Calculated properties

ZnMgO2 [R-3m, rhombohedral], +1.2% strain applied along the [0001] axis by DFT-PBE → hole mass (harmonic mean over directions) 1.087 m_e, energy relative to the unstrained cell 1.079 meV/atom, uniaxial stress, positive in tension 3.165 GPa
SnSiO4 [F-43m] by DFT-r2SCAN (remark: doubtful) → hole mass (harmonic mean over directions) 2.551 m_e
Sc2Sb2S3Se3 [R3m, rhombohedral], 1 GPa by PBE+D3(BJ) → hole mass (harmonic mean over directions) 0.919 m_e
Li3NbO4 [Pnma] by DFT-r2SCAN (remark: doubtful) → hole mass (harmonic mean over directions) 4.127 m_e
ZnPbSe2 [Cm, monoclinic] by mBJ → hole mass (harmonic mean over directions) 0.351 m_e
KO3Br [R3m], +3% shear strain between [0001] and [11-20] by DFT (LDA) → hole mass (harmonic mean over directions) 0.769 m_e, energy relative to the unstrained cell 1.153 meV/atom, shear stress 0.826 GPa
SrKCO3F [P-6m2, hexagonal], uniaxially strained by +1.5% along [0001], zero transverse strain by DFT-PBE (remark: doubtful) → hole mass (harmonic mean over directions) 1.911 m_e
orthorhombic HgO, shear strain of +0.75% between the [001] and [100] directions by PBEsol+D3(BJ) → hole mass (harmonic mean over directions) 1.238 m_e